Computed values

Calculations on MgNiGe2O6 [C2/c] with HSE06, on the structure from r2SCAN+U, of the electrons alone, at long wavelengths yield a birefringence of 0.039 and a refractive index of 1.845.